## magnesium molybdenum nitride MgMoN₂ [P6₃/mmc], (112̄0) facet, 7.2 Å film
hybrid DFT (HSE06) results
computed bandgap: 0.77 eV

## Mg-Sc compound Mg₁₂Sc [I4/mmm]
SevenNet-0 (machine-learned potential) results
ΔHf: 0.04 eV per atom

## La₃Rh₂C₂N₃ [I4/mmm]
optPBE-vdW results
density of electronic states g(E) within roughly 0.4 eV on either side of the Fermi level: 0.294 states/eV per atom

## barium antimonide BaSb₂ [I4₁/amd]
DFT (PBEsol) results
bulk modulus B: 45 GPa

## CuMnZrS4 [Imma], N substituting for S (next to 1 Cu, 1 Mn and 2 Zr), 1 in 16
PBEsol+DMFT results
largest long-lived d-shell local moment in the paramagnetic state: 3.971 μ_B
instantaneous d-shell moment (maximum over sites): 4.088 μ_B

## Ba4In2Te3Se5 [P1]
PET-OMAD-S (machine-learned potential) results
average volume per atom: 32.9 Å³ per atom

## Sr2CeO4 [Pbam], (010) surface, 10.3 Å film
hybrid DFT (HSE06) results
computed minimum direct energy gap: 4.185 eV

## D019 Fe3Ge [P63/mmc], (10-11) surface, 9.0 Å film
WC results
remark: doubtful: it includes the strain energy of another functional's geometry
E_surf: 2.71 J m-2